Simulation summary

- Ni2GeSi (P21/m), (010) surface, 6.8 Å film: r²SCAN density of states within about 0.2 eV of the Fermi energy 0.415 states/eV per atom
- MoGeSi (I4mm), (110) surface, 11.5 Å film: PW91 density of states within about 0.2 eV of the Fermi energy 0.536 states/eV per atom
- HfTiB2 (Pmn21), (100) surface, 7.8 Å film: PBE density of states within about 0.2 eV of the Fermi energy 0.572 states/eV per atom
- tungsten monophosphide (P6̄m2), (112̄0) facet, 4.8 Å thin film: PBEsol density of states within about 0.2 eV of the Fermi energy 0.287 states/eV per atom
- ReRu₃ (P6₃/mmc), (0001) facet, 8.7 Å thin film: PBE density of states within about 0.2 eV of the Fermi energy 1.236 states/eV per atom
- CdI2-type iron dibromide (P3̄m1), freestanding sheet, 1 monolayer: rev-vdW-DF2 density of states within about 0.2 eV of the Fermi energy 0.939 states/eV per atom, spin polarisation in the vicinity of the Fermi level -100 %, largest local spin magnetic moment μ_spin 3.452 Bohr magnetons
- TiMoN2 (P-6m2), (11-20) surface, 5.7 Å film: LDA density of states within about 0.2 eV of the Fermi energy 0.710 states/eV per atom
- TaW₂ (Fmmm): PW91 density of states within about 0.2 eV of the Fermi energy 0.440 states/eV per atom, Fermi velocity averaged over the Fermi surface 8.063 10⁵ m/s